First-principles data

Formula; Symmetry; System; Theory; Remark; Result
monoclinic HfO2; P21/c; Mg on Hf's site next to Si on Hf's site; r2SCAN meta-GGA; the host may rearrange around Mg_Hf–Si_Hf(0); Eb (positive = bound) for (Mg_Hf–Si_Hf)[0] formed from Mg_Hf[0] + Si_Hf[0] 1.23 eV
monoclinic zirconia; -; Ta_Zr-Ge_Zr; PBE0; some electrons of Ge_Zr–Ta_Zr(-2) may be the host's own; Eb (positive = bound) for (Ge_Zr–Ta_Zr)[2-] formed from Ge_Zr[2-] + Ta_Zr[0] 0.12 eV